| crystal | symmetry | system | method | remark | result | experiment |
|---|---|---|---|---|---|---|
| β′-MoO3 | P21/c | Lu substituting for Mo (site 1 of 2), 1 in 8 | HSE | doubtful | substitution energy 2.47 eV | - |
| CoPtNi2 | I-4m2 | - | MACE-MPA-0 (machine-learned potential) | without LO-TO splitting | highest Γ-point phonon frequency 234 cm⁻¹ | - |
| MnFe$_{2}$Ni$_{3}$ | P4/mmm | Cu dopant on a Ni site (CuNi) (site 3 of 4), 16.7% Cu substitution | HSE | - | density of states within about 0.4 eV of the Fermi energy 0.390 states/eV per atom; spin polarization near the Fermi level -48.09 %; net spin magnetisation per cell 22.8 Bohr magnetons; largest atomic spin magnetic moment 3.799 Bohr magnetons | - |
| Mn2FePtNi2 | P4mm | - | PET-OMat-S (machine-learned potential) | - | C$_{44}$ 99.48 GPa; Poisson's ratio (Voigt–Reuss–Hill average) 0.336; speed of sound (longitudinal, polycrystalline) 5.034 km/s; polycrystalline shear wave velocity 2.502 km/s; θ$_{D}$ from the mean sound velocity 356.8 K | - |
| Ag3MnP2O8 | P-1 | neutral O interstitial, 42-atom cell | GGA-PBEsol | doubtful: the run may have ended in a false, metastable or unconverged electronic or spin state | net spin magnetisation per cell 14 Bohr magnetons | - |
| Ba$_{2}$GaBi$_{5}$ | I4mm | neutral vacancy on the Ga sublattice (VGa), 32-atom simulation cell | LDA | - | density of states within about 0.4 eV of the Fermi energy 0.532 states/eV per atom | - |
| Ca2Au3Zn6 | P-62m | (10-10) surface, 19.8 Å film | GGA-PBEsol | - | surface energy per unit area 1.02 J/m² | - |
| β-Ti$_{3}$Au | Pm-3n | Pb dopant on a Ti site (PbTi), substituted fraction x = 1/24 | PET-OMat-S (machine-learned potential) | - | substitution energy 1.02 eV | - |
| La$_{2}$NBi | P4/nmm | (100) facet, d$_{slab}$ = 9.5 Å | PET-OMat-S (machine-learned potential) | - | surface energy per unit area 0.66 J/m² | - |
| IrRhPt$_{4}$Al$_{8}$ | P2/m | - | HSE | - | mean atomic volume 15.0 Å³/atom | - |
| In$_{2}$ZrI$_{6}$ | R-3 | - | r²SCAN | - | m$_{e}$* 1.48 m0 | - |
| ordered In$_{0.375}$Ga$_{0.625}$As | R3m | neutral vacancy on the As sublattice (VAs) (site 3 of 8), 48-atom cell, μ$_{i}$ = μ$_{i}$(pure element) | GGA-PBEsol | doubtful: the cells may differ in a second way, such as a distortion that only some of them made, so their differences needn't come from the stated change | E$_{f}$ 3.03 eV | - |
| ScRuSi | P-62m | - | OFR2 | doubtful: it includes the strain energy of another functional's geometry | ΔE$_{f}$ -0.91 eV atom⁻¹ | - |
| Hf$_{3}$Zr$_{2}$CN$_{4}$ | I4/mmm | - | GGA-PBEsol | doubtful | density of states within about 0.4 eV of the Fermi energy 0.260 states/eV per atom | - |
| Ti$_{3}$Au$_{4}$ | I4/mmm | - | PET-OMat-S (machine-learned potential) | - | Hill-averaged shear modulus G$_{H}$ 56.25 GPa; E$_{Hill}$ 149.1 GPa; C$_{11}$ 172.7 GPa; C$_{12}$ 137.3 GPa; C$_{13}$ 107.9 GPa; C$_{33}$ 228.7 GPa | - |
| TiMn2Al | Fm-3m | - | r2SCAN-L | doubtful | magnetization M 0.74 Bohr magnetons per atom | - |
| Fe3Co3Ni2 | Fmmm | - | EAM (force field) | - | K$_{0}$ 152 GPa | - |
| MgBeZn$_{2}$Te$_{4}$ | P3m1 | (11-20) facet, d$_{slab}$ = 6.4 Å | r²SCAN | - | EA 3.37 eV | - |
| ZrNbB2 | Amm2 | neutral Zr vacancy, 28-atom cell, from the pure elements | r2SCAN+D3(BJ)-ATM | - | E$_{f}$ 5.43 eV | - |
| Bi$_{2}$Te$_{3}$ | - | two-dimensional (2D) nanosheet | GGA-PBEsol | - | ionization energy 5.26 eV | - |
| Ta$_{2}$TiC$_{3}$ | P-3m1 | N dopant on a C site (NC) (site 4 of 4), substituted fraction x = 1/24 | r2SCAN+SOC | - | substitution energy -0.89 eV | - |
| RhNiSi$_{4}$ | C2/m | - | optPBE-vdW | - | density of states within about 0.4 eV of the Fermi energy 0.230 states/eV per atom | - |
| ZnS | Cm | - | GGA-PBEsol | - | harmonic average of the effective mass of holes over crystal directions 0.383 m0 | ZnS (phase not stated): hole mass 0.59 m_e |
| In$_{4}$NP$_{3}$ | Amm2 | O dopant on a N site (ON), substituted fraction x = 1/4 | HSE | - | calculated gap between the highest occupied and lowest unoccupied levels 0.000 eV | - |